Calculated properties

Calculations on NaLiSe (P4/nmm, no. 129) with LDA yield a G$_{H}$ of 22.37 GPa, a VRH-averaged elastic modulus E of 55.45 GPa, an elastic stiffness c11 of 73.71 GPa, an elastic stiffness c12 of 9.09 GPa and an elastic stiffness c13 of 22.98 GPa.

With PBEsol, we obtain for Hf$_{2}$CN$_{4}$ (P-3m1, no. 164) a m$_{e}$* of 1.06 mₑ.

With r2SCAN, we obtain for MoNbAl$_{6}$ (C2/m, no. 12) a DOS near E$_{F}$ (about ±0.2 eV) of 0.167 states/eV per atom, a spin polarization around the Fermi energy of 11.41 % and a maximum atom-resolved spin moment of 0.525 μB.

With HSE06, we obtain for ordered CuAlSTe$_{0.5}$Se$_{0.5}$ (P1, no. 1) a calculated electronic band gap of 2.3 eV.